Calculations on a (010)-oriented surface of Ta2O5 [#65] (19.7 Å thick layer) with PBE yield an E_surf of 0.6 J/m2.
Calculations on AlIn3Ga2Se4S2 [#8] with PBE+D3(BJ) yield a hole eff. mass (directional harmonic avg.) of 0.286 m_0 and an In2GaSe2S–Al2GaSe2S mixing energy (Cm endmembers as reference) of -8.000 meV/atom.